Calculated properties

| crystal | case | method | remark | SAM thickness (uncoated surface's top atom to molecules' top atom, H atoms excluded) [Å] |
|---|---|---|---|---|
| clean copper (111) surface | ordered monolayer of the thiol C8H18S (R-SH → RS* + ½ H2, R = octyl), 4.55 molecules per nm², 1 per cell | rev-vdW-DF2 | this kind of calculation missed its lab check; without the metal adatoms that real thiolates bind | 10.2 |
| Al2O3(0001) (α phase, clean surface) | ordered monolayer of the carboxylic acid C3H6O2 (R-COOH → RCOO* + H*, R = ethyl, H* on a surface anion), 2.56 molecules per nm², 1 per cell | rev-vdW-DF2 | this kind of calculation missed its lab check | 4.9 |